{"formula": "NbMoO4", "sg": "I41md", "xc": "r2SCAN+U, with HSE06's ε∞", "low-frequency dielectric constant": 53.5}
{"formula": "rhombohedral Pt2SiS6", "sg": "R-3", "xc": "r2SCAN+rVV10", "volume per atom [A^3/atom]": 19.0}
{"formula": "tetragonal HgK2SiO4", "sg": "I-4", "xc": "r2SCAN", "heat of formation [eV per atom]": -1.96}
{"formula": "rhombohedral Mo6BaO12", "sg": "R-3", "xc": "r2SCAN", "heat of formation [eV per atom]": -2.16}
{"formula": "orthorhombic Co3GeSi5", "sg": "Imm2", "xc": "r2SCAN, from the optical spectrum", "plasma frequency of the Drude term [eV]": 6.19}
{"formula": "Y5Si3", "sg": "P63/mcm", "xc": "r2SCAN", "electrical resistivity of a square nanowire 8 nm wide at 300 K (r2SCAN, with any SOC correction) [micro-ohm cm]": 171.0, "r2SCAN Drude scattering time τ of electrons at 300 K, including any SOC correction [fs]": 12.9, "Ziman resistivity ρ_e-ph at T = 77 K (r²SCAN plus SOC correction, if any) [micro-ohm cm]": 22.72, "plasma frequency ω_p (r²SCAN, with any spin-orbit correction) [eV]": 1.70, "d ln ρ_e-ph/dT at T = 300 K (r2SCAN, SOC-corrected where applicable) [% per K]": 0.360, "r2SCAN electrical resistivity anisotropy ratio (max/min, including any SOC correction)": 1.09}
{"formula": "monoclinic WOF6", "sg": "Cm", "xc": "r2SCAN+U+rVV10", "computed band-gap energy [eV]": 3.14}
{"formula": "Cu2Al4Bi", "sg": "I4/mmm", "xc": "r2SCAN", "volume per atom [A^3/atom]": 18.7}
{"formula": "orthorhombic Se6S2", "sg": "Fddd", "xc": "TASK", "computed E_g,dir^TASK − E_g,fund^TASK [eV]": 0.07}
{"formula": "Sc3Zr5N8", "sg": "R-3m", "xc": "LDA", "calculated density [g/cm³]": 6.45, "formation energy ΔE_cp relative to the most competing phases [meV per atom]": 27, "DOS at the Fermi level [per eV per atom]": 0.24}
{"formula": "Sc2ZrN3", "sg": "I4/mmm", "xc": "r2SCAN", "electrical resistivity due to phonon scattering at 300 K in the direction of highest conductivity (r²SCAN plus any spin-orbit coupling correction) [micro-ohm cm]": 11.06}
{"formula": "BiAsO2S", "sg": "P21/c", "xc": "r2SCAN+D4", "heat of formation [eV per atom]": -0.96}